When an O atom (bonded to 2 In and 1 Zn; 3.58 Å from the defect) at an O vacancy with one H 4.4 Å away (charge -1; as H on metal; the missing O was bonded to 2 In and 2 Zn; the metals nearest to the vacant site are In at 1.8 Å, In at 2.0 Å, Zn at 2.2 Å, Zn at 3.2 Å and In at 3.5 Å) in amorphous In-Zn oxide (In:Zn = 2:1) is calculated with HSE06 on r²SCAN geometries (remark: such values missed their lab check; a learned potential made the glass; the structure isn't a minimum in HSE06; it may ionize in a larger cell; metals trap two of the electrons, and in HSE06 such forms are almost never as stable as charge +1), the oxygen-17 quadrupolar coupling C_Q is 3.71 MHz.

When an O atom (bonded to 2 In, 1 Ga and 1 Zn; 2.69 Å from the defect) at interstitial H (charge -1; as a hydroxyl; nearest metals In at 2.7 Å, Zn at 2.7 Å, Zn at 2.7 Å, Ga at 2.9 Å and Zn at 3.0 Å) in amorphous multicomponent oxide with In, Ga and Zn cations in a mole ratio of 2:1:2 is calculated with HSE06 on r²SCAN geometries (remark: such values missed their lab check; a learned potential made the glass; metals trap two of the electrons, and in HSE06 such forms are almost never as stable as charge +1; includes a lasting rearrangement of the glass), the oxygen-17 quadrupolar coupling C_Q is 2.57 MHz.

When an O atom (bonded to 2 Ga and 1 Zn; 2.19 Å from the defect) at an O vacancy (charge 0; the missing O was bonded to 3 Ga and 1 Zn; nearest metals Ga at 1.4 Å, Ga at 1.8 Å, Zn at 2.6 Å, Ga at 2.8 Å and Ga at 3.5 Å) in amorphous gallium zinc oxide with an atomic Ga:Zn ratio of 5:1 is calculated with HSE06 on r²SCAN geometries (remark: such values missed their lab check; a learned potential made the glass; includes a lasting rearrangement of the glass), the oxygen-17 quadrupolar coupling C_Q is 5.72 MHz.

When an O atom (bonded to 3 Ga; 3.66 Å from the defect) at interstitial H (charge -1; as a hydroxyl; nearest metals Ga at 2.4 Å, In at 2.6 Å, Ga at 2.7 Å, Ga at 2.9 Å and Ga at 2.9 Å) in amorphous indium gallium oxide with an atomic In:Ga ratio of 1:5 is calculated with LAK on r²SCAN geometries (remark: such values missed their lab check; a learned potential made the glass; metals trap two of the electrons, and in HSE06 such forms are almost never as stable as charge +1), the oxygen-17 quadrupolar coupling C_Q is 4.22 MHz.